[r2SCAN+rVV10] (0001) GaSrSiH surface (P3m1, No. 156) (remark: may be polar): surface energy per unit area = 0.82 J m-2